DFT results

Within rev-vdW-DF2, In2Te3 (space group P-3m1) is found to have a density of states N(E) averaged over approximately E_F ± 0.4 eV of 0.495 states/eV per atom.
Within PBEsol, a (100)-oriented UCuSb2 surface (space group #129) (d_slab = 6.4 Å) is found to have an E_surf of 1.16 J m-2.